First-principles data

Formula, Case, Theory, Remark, Fermi-referenced N 1s XPS binding energy calibrated to a single measured peak [eV]
"bare NiSi(010), in the setting Pnma, whose b is the shortest axis", "N atom (bonded to 2 H and N) of intact adsorbed N2H4, coverage 0.89 per nm²", r²SCAN ΔSCF on r²SCAN+rVV10 geometries, "its lab check passed, but had no case like this; the thin slab distorts; the surface is metastable, as it has a lower form; at best metastable, as a reacted form is lower", 400.09